Simulation summary

CaCoF6 (R-3) / r²SCAN+U (remark: without LO-TO splitting) / highest phonon wavenumber at q = 0 (without LO–TO splitting) 623 cm^-1
CaPt5 (P6/mmm) / DFT-r2SCAN / frequency of the strongest Raman-active phonon 100 cm^-1
KP (P2_12_12_1), at a temperature of 300 K / r²SCAN+rVV10 / phonon frequency below which 50% of the heat is carried for a grain size of 100 nm 53 cm^-1 / phonon frequency below which 90% of the heat is carried for a grain size of 100 nm 170 cm^-1
K2PdP2 (Cmcm) / HSE06 + spin-orbit coupling / undoped a-axis Seebeck coefficient at 900 K -470 μV K⁻¹ / intrinsic Seebeck coefficient along the b axis at 900 K -70 μV K⁻¹ / Seebeck coefficient along c at zero doping and T = 900 K 978 μV K⁻¹
MoRu3 (P6_3/mmc), Mo 3d photoelectron line, reference: molybdenum, in space group 229 / DFT-r2SCAN / EB referred to the Fermi level 227.57 eV / chemical shift of the core level -0.33 eV / initial-state contribution to the core-level shift -0.21 eV / relaxation contribution to the binding energy shift -0.12 eV
BaP15 (P-1) / r²SCAN+rVV10 / per-axis rms displacement of Ba atoms from equilibrium at 298 K 0.121 Å / per-axis rms displacement of P atoms from equilibrium at 298 K 0.120 Å
Ge2P2Sr (R-3m) / r²SCAN+rVV10 / phonon band centre 177 cm^-1 / Debye temperature from the mean phonon frequency 339 K / largest phonon DOS gap 62 cm^-1 / zero-point vibrational energy 32.9 meV atom⁻¹ / specific heat at constant volume at 298 K 0.394 kJ/(kg K)
Na2PdS2 (Cmc2_1) / DFT-r2SCAN (remark: signs depend on the cell's orientation) / piezoelectric charge constant (d15) -11.5 pC/N / piezoelectric charge constant (d24) -4.0 pC/N / piezoelectric charge constant (d31) 0.3 pC/N / piezoelectric charge constant (d32) 2.9 pC/N / piezoelectric charge constant (d33) -3.1 pC/N
Ba3O9Tm4 (R32) / DFT-r2SCAN (remark: 4f levels left out) / ΔE_hull 10 meV atom⁻¹ / D_calc 7.85 g cm⁻³
GdO12Y7 (I2_12_12_1) / DFT-HSE06 / electronic contribution to the dielectric constant 3.53 / real part of the refractive index 1.88 / birefringence 0.000 / below-bandgap Fresnel reflectance 0.093 / electronic polarizability volume 32.9 Å³ per formula unit
InMnSe3Y (P2_1/m), at a temperature of 300 K / r²SCAN+rVV10 / Λ_median of heat-carrying phonons 4.3 nm / median vg of heat-carrying phonons 1.4 km s⁻¹ / median lifetime of heat-carrying phonons 4.6 ps
Cu4MnSn (F-43m) / DFT-r2SCAN / average second-order on-site IFC of Mn atoms 59 N/m / average second-order on-site IFC of Cu atoms 118 N/m / average second-order on-site IFC of Sn atoms 94 N/m